{"compound": "Sc2NiP", "space_group": "Amm2", "method": "DFT (r2SCAN)", "reflectance at 450 nm [%]": 47, "reflectance at 550 nm [%]": 48, "reflectance at 633 nm [%]": 50, "reflectance at 650 nm [%]": 49}
{"compound": "Ag5Ga3", "space_group": "P-4m2", "method": "DFT (r2SCAN)", "reflectance at 450 nm [%]": 74, "reflectance at 550 nm [%]": 73, "reflectance at 633 nm [%]": 73, "reflectance at 650 nm [%]": 74}
{"compound": "Y4Ru3", "space_group": "I-43m", "method": "DFT (r2SCAN)", "reflectance at 450 nm [%]": 44, "reflectance at 550 nm [%]": 50, "reflectance at 633 nm [%]": 53, "reflectance at 650 nm [%]": 53}
{"compound": "YScZn", "space_group": "P6_3/mmc", "method": "DFT (r2SCAN)", "reflectance at 450 nm [%]": 39, "reflectance at 550 nm [%]": 37, "reflectance at 633 nm [%]": 46, "reflectance at 650 nm [%]": 50}
{"compound": "LaYNi2", "space_group": "Amm2", "method": "DFT (r2SCAN)", "reflectance at 450 nm [%]": 54, "reflectance at 550 nm [%]": 55, "reflectance at 633 nm [%]": 54, "reflectance at 650 nm [%]": 54}
{"compound": "CaPd5Ge2", "space_group": "Immm", "method": "DFT (r2SCAN)", "reflectance at 450 nm [%]": 54, "reflectance at 550 nm [%]": 59, "reflectance at 633 nm [%]": 58, "reflectance at 650 nm [%]": 59}
{"compound": "Ca3Mg2Ga4", "space_group": "C2/m", "method": "DFT (r2SCAN)", "reflectance at 450 nm [%]": 56, "reflectance at 550 nm [%]": 58, "reflectance at 633 nm [%]": 57, "reflectance at 650 nm [%]": 56}
{"compound": "Ca4Rh3H12", "space_group": "Im-3m", "method": "DFT (r2SCAN)", "reflectance at 450 nm [%]": 3, "reflectance at 550 nm [%]": 47, "reflectance at 633 nm [%]": 76, "reflectance at 650 nm [%]": 78}
{"compound": "La2SnAs4", "space_group": "P-4m2", "method": "r2SCAN+rVV10", "reflectance at 450 nm [%]": 42, "reflectance at 550 nm [%]": 38, "reflectance at 633 nm [%]": 41, "reflectance at 650 nm [%]": 45}
{"compound": "Sr3Ir2C", "space_group": "C2/c", "method": "DFT (r2SCAN)", "reflectance at 450 nm [%]": 40, "reflectance at 550 nm [%]": 40, "reflectance at 633 nm [%]": 41, "reflectance at 650 nm [%]": 41}
{"compound": "TiVW", "space_group": "Imma", "method": "DFT (r2SCAN)", "reflectance at 450 nm [%]": 55, "reflectance at 550 nm [%]": 61, "reflectance at 633 nm [%]": 62, "reflectance at 650 nm [%]": 63}
{"compound": "TmNi2Si2", "space_group": "I4/mmm", "method": "DFT (r2SCAN)", "reflectance at 450 nm [%]": 38, "reflectance at 550 nm [%]": 42, "reflectance at 633 nm [%]": 50, "reflectance at 650 nm [%]": 53}
{"compound": "SrPd4P2", "space_group": "P4_2/mnm", "method": "DFT (r2SCAN)", "reflectance at 450 nm [%]": 45, "reflectance at 550 nm [%]": 48, "reflectance at 633 nm [%]": 55, "reflectance at 650 nm [%]": 57}
{"compound": "UPtGe", "space_group": "Imm2", "method": "DFT (r2SCAN)", "reflectance at 450 nm [%]": 49, "reflectance at 550 nm [%]": 50, "reflectance at 633 nm [%]": 51, "reflectance at 650 nm [%]": 51}
{"compound": "Y3RhSn3Ge2", "space_group": "P-62m", "method": "DFT (r2SCAN)", "reflectance at 450 nm [%]": 50, "reflectance at 550 nm [%]": 53, "reflectance at 633 nm [%]": 57, "reflectance at 650 nm [%]": 56}
{"compound": "Ca3InO", "space_group": "P6_3/mmc", "method": "DFT (r2SCAN)", "reflectance at 450 nm [%]": 44, "reflectance at 550 nm [%]": 53, "reflectance at 633 nm [%]": 48, "reflectance at 650 nm [%]": 47}
{"compound": "Cs2KAg2Br7", "space_group": "I4/mmm", "method": "r2SCAN+rVV10", "reflectance at 450 nm [%]": 2, "reflectance at 550 nm [%]": 4, "reflectance at 633 nm [%]": 23, "reflectance at 650 nm [%]": 28}
{"compound": "Ca2Ni4AlSn3", "space_group": "P-4m2", "method": "DFT (r2SCAN)", "reflectance at 450 nm [%]": 44, "reflectance at 550 nm [%]": 55, "reflectance at 633 nm [%]": 56, "reflectance at 650 nm [%]": 57}
{"compound": "Li2Ca3Al", "space_group": "P-3m1", "method": "DFT (r2SCAN)", "reflectance at 450 nm [%]": 50, "reflectance at 550 nm [%]": 44, "reflectance at 633 nm [%]": 50, "reflectance at 650 nm [%]": 52}
{"compound": "Y4Sb2PTe", "space_group": "P2/m", "method": "r2SCAN+rVV10", "reflectance at 450 nm [%]": 34, "reflectance at 550 nm [%]": 34, "reflectance at 633 nm [%]": 34, "reflectance at 650 nm [%]": 34}
{"compound": "Y2PtAg3", "space_group": "Pmm2", "method": "DFT (r2SCAN)", "reflectance at 450 nm [%]": 42, "reflectance at 550 nm [%]": 57, "reflectance at 633 nm [%]": 66, "reflectance at 650 nm [%]": 67}
{"compound": "HfTaCo4", "space_group": "F-43m", "method": "DFT (r2SCAN)", "reflectance at 450 nm [%]": 60, "reflectance at 550 nm [%]": 59, "reflectance at 633 nm [%]": 62, "reflectance at 650 nm [%]": 61}
{"compound": "Zr2PdAl6", "space_group": "P-3m1", "method": "DFT (r2SCAN)", "reflectance at 450 nm [%]": 53, "reflectance at 550 nm [%]": 54, "reflectance at 633 nm [%]": 56, "reflectance at 650 nm [%]": 57}
{"compound": "Ni8Ge2Si", "space_group": "Immm", "method": "DFT (r2SCAN)", "reflectance at 450 nm [%]": 48, "reflectance at 550 nm [%]": 59, "reflectance at 633 nm [%]": 65, "reflectance at 650 nm [%]": 66}
{"compound": "NaBaPt2Pb4", "space_group": "Amm2", "method": "DFT (r2SCAN)", "reflectance at 450 nm [%]": 48, "reflectance at 550 nm [%]": 50, "reflectance at 633 nm [%]": 48, "reflectance at 650 nm [%]": 47}
{"compound": "HfZrCu6", "space_group": "Pmm2", "method": "DFT (r2SCAN)", "reflectance at 450 nm [%]": 50, "reflectance at 550 nm [%]": 49, "reflectance at 633 nm [%]": 53, "reflectance at 650 nm [%]": 54}
{"compound": "LaPtAg", "space_group": "Pmma", "method": "DFT (r2SCAN)", "reflectance at 450 nm [%]": 47, "reflectance at 550 nm [%]": 45, "reflectance at 633 nm [%]": 44, "reflectance at 650 nm [%]": 45}
{"compound": "NiSbTe", "space_group": "Pmn2_1", "method": "DFT (r2SCAN)", "reflectance at 450 nm [%]": 56, "reflectance at 550 nm [%]": 57, "reflectance at 633 nm [%]": 54, "reflectance at 650 nm [%]": 54}
{"compound": "RhPdAgIn", "space_group": "F-43m", "method": "DFT (r2SCAN)", "reflectance at 450 nm [%]": 52, "reflectance at 550 nm [%]": 54, "reflectance at 633 nm [%]": 56, "reflectance at 650 nm [%]": 56}
{"compound": "YGe", "space_group": "Pnma", "method": "DFT (r2SCAN)", "reflectance at 450 nm [%]": 46, "reflectance at 550 nm [%]": 44, "reflectance at 633 nm [%]": 40, "reflectance at 650 nm [%]": 40}
{"compound": "Rh2CuGa", "space_group": "P4/mmm", "method": "DFT (r2SCAN)", "reflectance at 450 nm [%]": 52, "reflectance at 550 nm [%]": 54, "reflectance at 633 nm [%]": 55, "reflectance at 650 nm [%]": 55}
{"compound": "Sr4BiP2", "space_group": "I-42d", "method": "r2SCAN+rVV10", "reflectance at 450 nm [%]": 36, "reflectance at 550 nm [%]": 25, "reflectance at 633 nm [%]": 18, "reflectance at 650 nm [%]": 16}